{"compound": "SrCaHgAs₂", "space_group": "Cmc2₁", "system": "(010) surface plane, 17.0 Å thick film", "method": "SG4", "remark": "doubtful: it includes the strain energy of another functional's geometry", "surface energy [J/m²]": 0.73}
{"compound": "NiAu4Ag", "space_group": "P4/mmm", "system": "(101) surface, 11.1 Å film", "method": "mBEEF", "remark": "doubtful: it includes the strain energy of another functional's geometry", "surface energy [J/m²]": 1.05}